At the transition-state theory on optB88-vdW//r2SCAN+rVV10 level, GaCl3 adsorbed on a full inhibitor layer of (dimethylamino)trimethylsilane (bound by SiMe3(NMe2) → SiC5H14N* + ½ H2; 2.0 per nm²) on Mo(110) (clean surface) (simulation cell cross-section 1.54 nm²) (remark: not checked against measurements; with estimated vibrations) shows a Arrhenius activation energy of molecular desorption (250 °C) of 1.97 eV, a log10 of the rate constant of molecular desorption in s⁻¹ (150 °C) of -6.3, a log10 of the rate constant of molecular desorption in s⁻¹ (250 °C) of -1.7 and a log10 of the rate constant of molecular desorption in s⁻¹ (350 °C) of 1.3.
At the transition-state theory on r2SCAN+rVV10 level, tricarbonyl(cycloheptatriene)molybdenum adsorbed on a full inhibitor layer of acetic acid (bound by AcOH + OH* → C2H3O2* + H2O; 5.4 per nm²), less one molecule per cell, on amorphous Al2O3 with 7.2 OH/nm² (simulation cell cross-section 1.11 nm²) (remark: not checked against measurements; one patch of a glass that a learned potential made; the reference layer relaxed to a lower form; the slab has a lower form; with estimated vibrations) shows a Arrhenius activation energy of molecular desorption (250 °C) of 0.76 eV, a log10 of the prefactor of molecular desorption in s⁻¹ (250 °C) of 17.9, a log10 of the rate constant of molecular desorption in s⁻¹ (150 °C) of 8.9, a log10 of the rate constant of molecular desorption in s⁻¹ (250 °C) of 10.6 and a log10 of the rate constant of molecular desorption in s⁻¹ (350 °C) of 11.8.
At the transition-state theory on HSE06-D3(BJ)//r2SCAN+rVV10 level, MoO2Cl2 adsorbed on AlN(0001) with three NH2 and one NH3 per four surface Al atoms (simulation cell cross-section 1.00 nm²) (remark: not checked against measurements; includes a surface proton's move; the polar slab has an unscreened field) shows a Arrhenius activation energy of molecular desorption (250 °C) of 1.03 eV, a log10 of the rate constant of molecular desorption in s⁻¹ (150 °C) of 7.0, a log10 of the rate constant of molecular desorption in s⁻¹ (250 °C) of 9.3, a log10 of the rate constant of molecular desorption in s⁻¹ (350 °C) of 10.9 and a log10 of the rate constant of molecular desorption in s⁻¹ (450 °C) of 12.0.
According to transition-state theory on optB88-vdW//r2SCAN+rVV10, bis(tert-butylimido)bis(dimethylamido)molybdenum adsorbed on a full inhibitor layer of acetic acid (bound by AcOH → C2H3O2* + ½ H2; 5.6 per nm²), less one molecule per cell, on bare TiN(100) (1.78 nm² cell) (remark: not checked against measurements; with estimated vibrations) has a Arrhenius activation energy of molecular desorption (250 °C) of 1.28 eV, a log10 of the rate constant of molecular desorption in s⁻¹ (150 °C) of 4.4, a log10 of the rate constant of molecular desorption in s⁻¹ (250 °C) of 7.4 and a log10 of the rate constant of molecular desorption in s⁻¹ (350 °C) of 9.4.
At the transition-state theory on r2SCAN+rVV10 level, bis(ethylcyclopentadienyl)ruthenium adsorbed on a full inhibitor layer of HCOOH (bound by HCOOH → CHO2* + ½ H2; 7.6 per nm²), less one molecule per cell, on Ru(0001) (clean surface) (simulation cell cross-section 1.57 nm²) (remark: not checked against measurements; with estimated vibrations) shows a Arrhenius activation energy of molecular desorption (250 °C) of 0.78 eV, a log10 of the prefactor of molecular desorption in s⁻¹ (250 °C) of 18.2, a log10 of the rate constant of molecular desorption in s⁻¹ (150 °C) of 8.9, a log10 of the rate constant of molecular desorption in s⁻¹ (250 °C) of 10.7 and a log10 of the rate constant of molecular desorption in s⁻¹ (350 °C) of 11.9.
According to transition-state theory on optB88-vdW//r2SCAN+rVV10, HfCl4 adsorbed on a full inhibitor layer of (3-aminopropyl)triethoxysilane (bound by APTES + H* → SiC7H18NO2* + C2H6O; 1.4 per nm²), less one molecule per cell, on amorphous SiO2 with 4.1 OH/nm² (simulation cell cross-section 1.45 nm²) (remark: not checked against measurements; one patch of a glass that a learned potential made; the slab has a lower form; with estimated vibrations) has a Arrhenius activation energy of molecular desorption (250 °C) of 1.68 eV, a log10 of the rate constant of molecular desorption in s⁻¹ (150 °C) of -3.0, a log10 of the rate constant of molecular desorption in s⁻¹ (250 °C) of 0.8 and a log10 of the rate constant of molecular desorption in s⁻¹ (350 °C) of 3.4.
At the transition-state theory on rev-vdW-DF2//r2SCAN+rVV10 level, HfI4 adsorbed on a full inhibitor layer of trimethoxy(propyl)silane (bound by Si(nPr)(OMe)3 + H* → SiC5H13O2* + CH4O; 2.5 per nm²), less one molecule per cell, on amorphous HfO2 with 6.7 OH/nm² (simulation cell cross-section 1.19 nm²) (remark: not checked against measurements; one patch of a glass that a learned potential made; with estimated vibrations) shows a Arrhenius activation energy of molecular desorption (250 °C) of 1.18 eV, a log10 of the rate constant of molecular desorption in s⁻¹ (150 °C) of 4.8, a log10 of the rate constant of molecular desorption in s⁻¹ (250 °C) of 7.5 and a log10 of the rate constant of molecular desorption in s⁻¹ (350 °C) of 9.3.
At the transition-state theory on optB88-vdW//r2SCAN+rVV10 level, MoCl5 adsorbed on a full inhibitor layer of (dimethylamino)trimethylsilane (bound by SiMe3(NMe2) → SiC5H14N* + ½ H2; 1.8 per nm²) on Pt(111) (clean surface) (simulation cell cross-section 1.67 nm²) (remark: not checked against measurements; its electronic state is in doubt; the inhibitors move aside, over an unknown barrier; with estimated vibrations) shows a Arrhenius activation energy of molecular desorption (400 °C) of 1.55 eV, a log10 of the rate constant of molecular desorption in s⁻¹ (250 °C) of 3.2, a log10 of the rate constant of molecular desorption in s⁻¹ (400 °C) of 6.6 and a log10 of the rate constant of molecular desorption in s⁻¹ (550 °C) of 8.7.
At the transition-state theory on rev-vdW-DF2//r2SCAN+rVV10 level, bis(ethylcyclopentadienyl)ruthenium adsorbed on a full inhibitor layer of aniline (bound by aniline + OH* → C6H6N* + H2O; 2.3 per nm²) on hydroxylated m-ZrO2(-111) with 4.5 bridging OH/nm² (simulation cell cross-section 1.33 nm²) (remark: not checked against measurements; with estimated vibrations) shows a Arrhenius activation energy of molecular desorption (250 °C) of 0.75 eV, a log10 of the rate constant of molecular desorption in s⁻¹ (150 °C) of 9.3, a log10 of the rate constant of molecular desorption in s⁻¹ (250 °C) of 11.0 and a log10 of the rate constant of molecular desorption in s⁻¹ (350 °C) of 12.1.
According to transition-state theory on r2SCAN+rVV10, MoO2Cl2 adsorbed on a full inhibitor layer of butanoic acid (bound by nPrCOOH + NH2* → C4H7O2* + NH3; 4.3 per nm²) on amorphous Si3N4 with 4.3 NH2 and 4.3 NH per nm² (1.16 nm² cell) (remark: not checked against measurements; one patch of a glass that a learned potential made; the slab has a lower form; with estimated vibrations) has a Arrhenius activation energy of molecular desorption (400 °C) of 0.97 eV, a log10 of the prefactor of molecular desorption in s⁻¹ (400 °C) of 17.5, a log10 of the rate constant of molecular desorption in s⁻¹ (250 °C) of 8.2, a log10 of the rate constant of molecular desorption in s⁻¹ (400 °C) of 10.3 and a log10 of the rate constant of molecular desorption in s⁻¹ (550 °C) of 11.6.
At the transition-state theory on optB88-vdW//r2SCAN+rVV10 level, bis(ethylcyclopentadienyl)ruthenium adsorbed on a full inhibitor layer of bis(dimethylamino)dimethylsilane (bound by SiMe2(NMe2)2 + H* → SiC4H12N* + C2H7N; 2.0 per nm²), less one molecule per cell, on amorphous TiO2 with 4.1 OH/nm² (simulation cell cross-section 1.46 nm²) (remark: not checked against measurements; one patch of a glass that a learned potential made; with estimated vibrations) shows a Arrhenius activation energy of molecular desorption (250 °C) of 1.16 eV, a log10 of the rate constant of molecular desorption in s⁻¹ (150 °C) of 4.4, a log10 of the rate constant of molecular desorption in s⁻¹ (250 °C) of 7.1 and a log10 of the rate constant of molecular desorption in s⁻¹ (350 °C) of 8.9.
According to transition-state theory on r2SCAN+rVV10, bis(ethylbenzene)molybdenum adsorbed on a full inhibitor layer of (dimethylamino)trimethylsilane (bound by SiMe3(NMe2) → SiC5H14N* + ½ H2; 2.0 per nm²), less one molecule per cell, on W(110) (clean surface) (simulation cell cross-section 1.48 nm²) (remark: not checked against measurements; a structure isn't fully relaxed; with estimated vibrations) has a Arrhenius activation energy of molecular desorption (250 °C) of 2.75 eV, a log10 of the prefactor of molecular desorption in s⁻¹ (250 °C) of 19.9, a log10 of the rate constant of molecular desorption in s⁻¹ (150 °C) of -12.9, a log10 of the rate constant of molecular desorption in s⁻¹ (250 °C) of -6.6 and a log10 of the rate constant of molecular desorption in s⁻¹ (350 °C) of -2.4.
At the transition-state theory on r2SCAN+rVV10 level, H2O adsorbed on a full inhibitor layer of (dimethylamino)trimethylsilane (bound by SiMe3(NMe2) + H* → SiC3H9* + C2H7N; 2.7 per nm²) on amorphous MoO3 with 4.1 OH per nm² (a model of molybdenum's native oxide) (1.46 nm² cell) (remark: this method missed its lab check on layers' densities and losses; one patch of a glass that a learned potential made) shows a Arrhenius activation energy of molecular desorption (250 °C) of 0.33 eV, a log10 of the prefactor of molecular desorption in s⁻¹ (250 °C) of 15.7, a log10 of the rate constant of molecular desorption in s⁻¹ (150 °C) of 11.8, a log10 of the rate constant of molecular desorption in s⁻¹ (250 °C) of 12.5 and a log10 of the rate constant of molecular desorption in s⁻¹ (350 °C) of 13.0.
At the transition-state theory on rev-vdW-DF2//r2SCAN+rVV10 level, MoOCl4 adsorbed on Cu(100) (clean surface) (simulation cell cross-section 1.01 nm²) (remark: this method missed its lab check on desorption; a structure isn't fully relaxed) shows a Arrhenius activation energy of molecular desorption (250 °C) of 2.70 eV, a log10 of the rate constant of molecular desorption in s⁻¹ (150 °C) of -14.7, a log10 of the rate constant of molecular desorption in s⁻¹ (250 °C) of -8.6, a log10 of the rate constant of molecular desorption in s⁻¹ (350 °C) of -4.4 and a log10 of the rate constant of molecular desorption in s⁻¹ (450 °C) of -1.4.